r2SCAN+rVV10 run on NbNi3Se5 [P4/mmm] finished: average volume per atom = 17.0 Å³/atom
r2SCAN run on Li2ReCl6 [P-31m] finished: average volume per atom = 20.6 Å³/atom
r2SCAN run on Ba2La2NbAs5 [Pmc2_1] finished: average volume per atom = 30.9 Å³/atom
r2SCAN run on ordered Sc0.8In0.2N [C2/m] finished: average volume per atom = 11.6 Å³/atom
r2SCAN run on NiCu3 [R-3m] finished: average volume per atom = 11.2 Å³/atom
r2SCAN run on BaMnSbSe4 [P2_1/c] finished: average volume per atom = 27.8 Å³/atom
r2SCAN+U run on NiMn2TeO6 [R3] finished: average volume per atom = 11.3 Å³/atom
r2SCAN run on Sc4B [P-3m1] finished: average volume per atom = 21.6 Å³/atom
r2SCAN run on Mn2FeZn [P4/mmm] finished: average volume per atom = 13.6 Å³/atom
r2SCAN+rVV10 run on Sn(OH)Br [P2_1/c] finished: average volume per atom = 21.8 Å³/atom
r2SCAN+rVV10 run on NbSbO5 [P21/c], no spin finished: average volume per atom = 11.6 Å³/atom
r2SCAN run on LaHfFe2 [P2_1/m] finished: average volume per atom = 20.0 Å³/atom
r2SCAN run on Co2Rh4Be3Al2 [I4/mmm] finished: average volume per atom = 11.4 Å³/atom
r2SCAN run on Al2C [P21/c] finished: average volume per atom = 12.8 Å³/atom
r2SCAN run on Ca2Ga(CN3)(CN2) [P1] finished: average volume per atom = 13.8 Å³/atom
r2SCAN+rVV10 run on ScC3N5 [P1] finished: average volume per atom = 14.7 Å³/atom
r2SCAN+rVV10 run on Ru3Se5F2 [Pmma] finished: average volume per atom = 18.7 Å³/atom
r2SCAN+U run on Sr2ZnCoO4 [P3_121] finished: average volume per atom = 15.2 Å³/atom
r2SCAN run on ZnInGeN3 [Pna21] finished: average volume per atom = 12.7 Å³/atom
r2SCAN run on Ti3B [Pnma] finished: average volume per atom = 14.1 Å³/atom
r2SCAN run on BaSrCu2S3 [C2/m] finished: average volume per atom = 22.4 Å³/atom
r2SCAN run on Ta4B3 [Cm] finished: average volume per atom = 12.3 Å³/atom
r2SCAN run on ZrMnFe [Imma] finished: average volume per atom = 15.3 Å³/atom
r2SCAN+rVV10 run on Ag5S3 [I4/m], no spin finished: average volume per atom = 20.0 Å³/atom